crystal, symmetry, system, method, remark, result
amorphous oxide of In and Ga in the atomic ratio 3:1, -, "O atom (bonded to 3 In and 1 Ga at 1.97 to 2.29 Å), defect-free, quenched sample 7", LAK on r2SCAN geometries, such values missed their lab check; a learned potential made the glass, quadrupole coupling C_Q of ¹⁷O 2.56 MHz
"chlorinated monoclinic HfO2(-111), with 9.2 Cl per nm²", -, "reaction Hf(NH2)* + 3 Cl* → Hf vacancy + HfCl3(NH2)(g) at a top Hf atom (originally bonded to 4 O and 3 Cl), 1.31 nm² cell", HSE06-D3(BJ)//r2SCAN+rVV10, not checked against measurements; a state may be metastable; includes the strain of a crowded layer; may include a rearrangement of the surface, desorption energy of the etch product 2.54 eV
Ir(111) (clean), -, "band of the antisymmetric deformation of CH3 bonded to N (the higher in wavenumber of 2 such; 2 modes per cell) at the reacting site after the step SiMe3* → SiMe2* + Me* (earlier: SiMe3(NMe2) dissociates at its bond to NMe2), 1.0 nm² cell", rev-vdW-DF2, not checked against measurements; the product may have lower forms, "infrared intensity (per cell, field normal to the surface) 3.6 km/mol"
bare Cu(111), -, "one impact of a neutral 5 eV Cl atom, incident along the normal, on a line that passes 0.71 Å from Cu at the top and 1.90 Å from Cu at the top, slab at 0 K", r2SCAN molecular dynamics, "the total energy wasn't well conserved; one trajectory, not a mean", "kinetic energy of the atoms that stay (at the run's end, after 495 fs) 2.49 eV; gain in potential energy (at the run's end, after 495 fs) -1.15 eV; energy carried off by the damping that stands for the surrounding solid (at the run's end, after 495 fs) 3.45 eV"
amorphous Hf2Si2O5N2 network, -, "one Ar atom, at one cell's bottleneck, centred 1.04 Å from the nearest atom of the undisturbed glass, closest contact Ar to O 2.51 Å", transition-state theory on r2SCAN+rVV10, "not checked against measurements; a learned potential made the glass; bonds of the glass change; what the saddle joins is unconfirmed; the top is approximate, as no saddle converged; uncertain by an order of magnitude or more; a real film may be far more permeable", "log10 of the permeability in mol/(m s Pa) (that cell's, dilute gas, 25 °C) -91.4; log10 of the permeability in mol/(m s Pa) (that cell's, dilute gas, 200 °C) -62.9; log10 of the permeability in mol/(m s Pa) (that cell's, dilute gas, 400 °C) -48.5; log10 of the permeability in mol/(m s Pa) (that cell's, dilute gas, 900 °C) -33.9"
Mn on an Al site at the Al-terminated θ-CuAl2(001)/N-terminated WC-type TaN(0001) coincidence interface, -, "one solute atom per 1.08 nm², matched at 3:15 surface cells, rotated by 15°, TaN strained by 0.1% and -3.7%", PBEsol, "the same calculation in r2SCAN missed its lab check; an idealized interface, with no sites tried inside the TaN; may depend strongly on the coverage; the conductor would break within itself first; the fracture surfaces are metastable", Rice-Wang change in the work of separation per solute atom (negative if embrittling) (solute on the CuAl2 fracture surface) -0.41 eV
gas-phase dissociative ionization e⁻ + P(OH)(OiPr)2 → P(OiPr)2 + OH⁺ + 2 e⁻, -, -, r2SCAN-D4//ωB97X-D3(BJ), not checked against measurements, thermochemical threshold energy at 0 K 17.25 eV
vacant N site near the interface of SiO2 on both polar faces of Al0.25Ga0.75N, -, "3.9 Å into the Al0.25Ga0.75N from interface 1, the metal face, (0001), of Al0.25Ga0.75N against SiO2, at a site bonded to 2 Al + 2 Ga", TASK, one site in one model; a metastable level in HSE06; includes a wider rearrangement of the stack; not converged with the cell's size; an unsure charge correction; the same calculation in HSE06 missed its lab check, transition level above valence band of Al0.25Ga0.75N (+3/+2) 0.16 eV
triply charged cation [Cr(C3H4N2)2(H2O)4]³⁺ in water, -, "octahedral, quartet, ligand bound by 2 ring N, protonated at ring N ×2; ligand, in any protonation state: imidazole", ωB97M-V/SMD//B3LYP-D4 with no outer waters, -, HOMO energy -9.550 eV; LUMO energy (may be a diffuse state) -0.168 eV; continuum solvation energy -1649.2 kJ/mol; dipole moment (about the center of mass) 9.07 D
bilayer of WSiGeN4 (N-Si-N-W-N-Ge-N from the bottom) on MoSi2N4 in AbBcBbA CbBaBbC stacking, -, "sites lettered from the bottom, anions in capitals, strained to a common lattice", LDA, not checked against measurements, valence band maximum relative to the vacuum above -5.822 eV; conduction band minimum relative to the vacuum above -4.472 eV
HfF4(-111) facet, -, "reaction Hf* + F* + Zn(C2H5)2(g) → Hf(C2H5)* + ZnF(C2H5)(g) at a top Hf atom (originally bonded to 6 F), 1.78 nm² cell", ωB97M-V//r2SCAN+rVV10, not checked against measurements, reaction energy of the ligand's uptake 1.01 eV
m-HfO2(001) on a-SiO2, -, Si atom (bonded to 4 O at 1.59 to 1.81 Å; 3.5 Å from the defect's centre; 1.8 Å into the amorphous SiO2 from the interface) at an O vacancy with added 2 H (charge +4; 0.5 Å into the amorphous SiO2 from the interface) in a stack, r2SCAN ΔSCF on HSE06 geometries, atoms' shifts narrowly missed their lab check; one small model of the interface; atoms move off their sites; the passivant doesn't stay bonded at the defect; the frozen core made Si's shifts 12% too large in test molecules, core-level Si 2p binding-energy shift (relative to the same atom without the defect) 1.81 eV
corundum (Al2O3), -, "complex of a lanthanum atom occupying an aluminum lattice site and an yttrium atom occupying an aluminum lattice site, charge +1, spin 1/2, about C1 symmetry, nucleus: Al with 6 O at 1.84 to 1.97 Å, 1.87 Å from the atom with the most spin", HSE06, -, quadrupole coupling eQVzz/h of ²⁷Al 2.21 MHz; field-gradient asymmetry η 0.36; net spin on the atom (in its Voronoi cell) -0.005 electrons; net s spin on the atom (in its PAW sphere) -0.001 electrons; net p spin on the atom (in its PAW sphere) -0.003 electrons; net d spin on the atom (in its PAW sphere) -0.001 electrons
ZnInGaO4, R3m, "As on O's site, ordered model, (1 Ga + 3 Zn)-coordinated O site, charge -1, no free-carrier scattering, averaged over directions", HSE06 (partly with r2SCAN force constants) + T-matrix and Boltzmann transport, "the same calculation in r2SCAN missed its lab check on dopants that give free carriers; the defect's scattering is probably a little low; the change in the bonds probably reaches beyond the atoms calculated; the real, disordered material conducts heat much less well", lattice thermal conductivity at 300 K (1e17 defects/cm³) 24.6 W/(m K); lattice thermal conductivity at 300 K (1e18 defects/cm³) 24.4 W/(m K); lattice thermal conductivity at 300 K (1e19 defects/cm³) 22.8 W/(m K); lattice thermal conductivity at 300 K (1e20 defects/cm³) 17.3 W/(m K); lattice thermal conductivity at 300 K (1e21 defects/cm³) 9.48 W/(m K)
amorphous SiO2 with 4.1 OH per nm², -, "reaction O-H* + O-Al(NMe2)2* → (O)2Al(NMe2)* + HNMe2 (later ligand exchange; following O-H* + Al(NMe2)3 → O-Al(NMe2)2* + HNMe2; the grafted Al is bonded to one O and one OH of the surface), 1.45 nm² cell", r2SCAN+rVV10, may be largely strain; one patch of a glass that a learned potential made, zero-point correction to the reaction energy (to the separated products) -0.01 eV
sixth intermediate in the aqueous cleavage of the Si-N bond of Si(NH2)2(OH)-NH2 (a cluster model of silicon nitride) by HF with H3PO4, -, "3 further explicit waters, etchant at 1 mol/L, its parts already together, associative path; at this point: adduct", ωB97M-V/SMD//B3LYP-D4, -, Si-N Wiberg bond order (bond to the leaving group) 0.47; intrinsic atomic orbital charge on the central Si 1.83 e; intrinsic atomic orbital charge on the leaving N -0.76 e; Si-F Wiberg bond order (new bond) 0.50
bare (0001)-oriented β-Si3N4 surface, -, "surface Si atom (bonded to 3 N, and to O of the adsorbate; 0.2 Å below the adsorbate-free surface's top heavy atom; one of 2 alike) beside reacted H2O2 (split into 2 × OH (on Si)), coverage 0.67 per nm²", r2SCAN on r2SCAN+rVV10 geometries, "the surface is metastable, as it has a lower form; other products may be lower", "Bader charge of Si (ground state) 3.11 e; Bader charge of Si (with the core hole, counting its charge) 3.12 e; range of the initial-state Si 2p3/2 shifts over the like atoms (highest less lowest) 0.10 eV"
amorphous form of In2O3, -, "O atom (bonded to 3 In; to 4 In without the defect; 3.06 Å from the defect) at an O vacancy holding two H (charge 0; as two H on metals; the missing O was bonded to 4 In; nearest metals In at 2.1 Å, In at 2.2 Å, In at 2.4 Å, In at 2.9 Å and In at 3.9 Å)", r2SCAN, not checked against measurements; a learned potential made the glass; with the core hole its sign may differ, initial-state O 1s binding-energy shift (relative to its element's mean in the defect-free film) 0.08 eV; initial-state O 1s binding-energy shift (relative to the same atom without the defect) -0.21 eV
the intermediate in the aqueous cleavage of the Si-N bond of Si(OSiH3)3-NHSiH3 (a cluster model of silicon oxynitride) by OH⁻ with N(CH3)4⁺, -, "3 further explicit waters, etchant at 1 mol/L, its parts already together, associative path; at this point: adduct", B3LYP-D4/C-PCM, -, Si-N distance (bond to the leaving group) 1.750 Å
amorphous In-Ga-Zn-O (In:Ga:Zn = 1:1:4), -, "O atom (bonded to 1 In, 1 Ga and 1 Zn; 2.64 Å from the defect) at an O vacancy holding two H (charge 0; as two H on metals; the missing O was bonded to 2 In and 2 Zn; nearest metals In at 2.0 Å, Zn at 2.1 Å, Zn at 2.2 Å, In at 2.9 Å and Ga at 3.1 Å)", r2SCAN, not checked against measurements; a learned potential made the glass; with the core hole its sign may differ, initial-state O 1s binding-energy shift (relative to its element's mean in the defect-free film) -0.11 eV; initial-state O 1s binding-energy shift (relative to the same atom without the defect) 0.25 eV
Si dangling bond (two O neighbors and one Si neighbor) near the interface between SiO2 and Si0.75Ge0.25(110) pseudomorphically strained to Si, -, "1.4 Å into the amorphous SiO2 from interface 1, total charge 0, reaction: Si-F + H2O → Si-OH + HF", HSE06 + transition-state theory with a kT/h prefactor, one path at one site in one model; an end point may not be fully relaxed; not checked against measurements, log10 of the zero-point-corrected reverse rate per second (at 125 °C) 1.4; log10 of the zero-point-corrected reverse rate per second (at 400 °C) 6.3
amorphous In-Ga-Zn-O (In:Ga:Zn = 3:2:1), -, "O atom (bonded to 2 In and 1 Ga; 3.37 Å from the defect) at an O vacancy (charge 0; the missing O was bonded to 1 In, 1 Ga and 2 Zn; nearest metals In at 1.7 Å, Zn at 1.9 Å, Zn at 2.2 Å, Ga at 2.6 Å and In at 3.6 Å)", HSE06 on r2SCAN geometries, such values missed their lab check; a learned potential made the glass; includes a lasting rearrangement of the glass, quadrupole coupling C_Q of ¹⁷O 3.47 MHz
Ta, Im-3m, "lanthanum diffusion via vacancies, on Ta's site, paired with a vacancy of Ta", RPBE on r2SCAN geometries, the same calculation in r2SCAN missed its lab check on differences between solutes, activation energy of diffusion with equilibrium vacancies 3.00 eV; activation energy of diffusion at a fixed vacancy concentration 0.05 eV
first transition state in the aqueous cleavage of the Si-O bond of Si(CH3)2(OH)-OSiH3 (a cluster model of a low-k organosilicate) by HF with H3PO4, -, "3 further explicit waters, etchant at 1 mol/L, its parts already together, associative path; at this point: Si-F forms and 2 H transfers", ωB97M-V/SMD//B3LYP-D4, -, Si-O Wiberg bond order (bond to the leaving group) 0.59; intrinsic atomic orbital charge on the central Si 1.70 e; intrinsic atomic orbital charge on the leaving O -1.04 e; Si-F Wiberg bond order (forming bond) 0.30
"I-substituted 2H-MoSe2 (P63/mmc, 2.08% of Se replaced, N_I = 6.7×10²⁰ cm⁻³)", -, "bulk layered crystal, periodic array of neutral dopants, at the undoped r2SCAN+rVV10 lattice", r2SCAN on r2SCAN+rVV10 geometries, the same calculation in HSE06 missed its lab check, change from spin-orbit coupling in the optical effective mass (undoped host with as many electrons in rigid bands) 0.0 %
α-PdCl2(110), -, "ligand transfer Cl* + Hacac → acac* + HCl, which hands acac to a top Pd atom (originally bonded to 4 Cl), 1.55 nm² cell", RPBE//r2SCAN+rVV10, not checked against measurements, "adsorption energy before reaction (negative if bound) 0.37 eV; reaction energy (from the separated reactants to the adsorbed products, before desorption) 2.08 eV; reaction energy (from the separated reactants to the separated products, in the surface's lowest form found) 1.32 eV"
cubic O3Sc2, -, "niobium atom occupying a scandium lattice site, on the 8a site with 6 O neighbours at a mean 2.12 Å", HSE06, less sure for a partly filled d or f shell; the host's gap may be too narrow, transition level above valence band (+2/+1) 3.57 eV; transition level below conduction band (+2/+1) 2.14 eV; transition level above valence band (+1/0) 4.46 eV; transition level below conduction band (+1/0) 1.25 eV; transition level above valence band (0/-1) 5.03 eV; transition level below conduction band (0/-1) 0.68 eV
"Hf-substituted 2H-WS2 (P63/mmc, 4.17% of W replaced, N_Hf = 7.7×10²⁰ cm⁻³)", -, "bulk layered crystal, periodic array of neutral dopants, at the undoped r2SCAN+rVV10 lattice, no spin-orbit coupling", LAK on r2SCAN+rVV10 geometries, "not checked against measurements; its carriers just fill a band of the ordered array, and might be free in a random alloy", shift on doping of the lowest level into which the valence band edge splits -0.752 eV; spectral weight of the lowest level into which the valence band edge splits 10 %; shift on doping of the second-lowest level into which the valence band edge splits 0.149 eV; spectral weight of the second-lowest level into which the valence band edge splits 88 %
GaSb, -, "chlorine interstitial defect, in the lowest form on its migration path", HSE06, a rival form or path lies close; not checked against measurements, "isotropic principal value of the elastic dipole (positive if it expands the crystal) (charge -1, Fermi level at the valence band top) 7.8 eV"
metal-insulator-metal structure with Pt(111) electrodes and an amorphous HfO2 dielectric, -, Pt atom (bonded to 1 O at 2.00 Å and 9 Pt at 2.61 to 2.99 Å; bonded to the added O; 2.3 Å into the electrode from the electrode's outer plane) at interstitial O (2.9 Å into the electrode from the electrode's outer plane) in a stack, PBEsol ΔSCF on r2SCAN geometries, "atoms' shifts narrowly missed their lab check; one small model of the interface; the stack has a lower, rebuilt form; includes a wider rearrangement of the stack", core-level Pt 4f binding-energy shift (relative to the mean line inside the electrode without the defect) 0.40 eV; initial-state part of the Pt 4f shift (relative to the mean line inside the electrode without the defect) 0.29 eV; final-state (screening) part of the Pt 4f shift (relative to the mean line inside the electrode without the defect) 0.11 eV
one H atom interacting with a free-standing 1H-WSe2 monolayer containing one V_Se on its top face, -, where it lands from above, r2SCAN+rVV10, -, harmonic wavenumber of the guest with the sheet held still (highest mode) 1197 cm-1; harmonic wavenumber of the guest with the sheet held still (2nd highest mode) 1175 cm-1; harmonic wavenumber of the guest with the sheet held still (3rd highest mode) 381 cm-1
amorphous oxide of Ga and Zn in the atomic ratio 1:2, -, "O atom (neighbours Zn at 1.89 Å (which has 2 O), Zn at 1.92 Å (4 O), Zn at 1.95 Å (4 O); 2.8 Å from the defect) at an O vacancy (charge 0; the missing O was bonded to 4 Zn; nearest metals Zn at 1.4 Å, Zn at 1.4 Å, Zn at 1.7 Å, Zn at 3.1 Å and Zn at 3.4 Å)", r2SCAN ΔSCF, not checked against measurements; a learned potential made the glass, core-level O 1s binding-energy shift (relative to its element's mean in the defect-free film) -0.91 eV